Simulation summary

## Ag3NbSe2Te2 [Cmm2]
GGA-PBEsol results
bulk modulus: 25 GPa

## tetragonal SrIrRhB2 [I-4m2]
MACE-MPA-0 (machine-learned potential) results
bulk modulus: 96 GPa

## cubic Ca2AuSi [Fm-3m]
GGA-PBEsol results
bulk modulus: 56 GPa

## tetragonal magnesium indium telluride [P-42m]
GGA-PBEsol results
bulk modulus: 27 GPa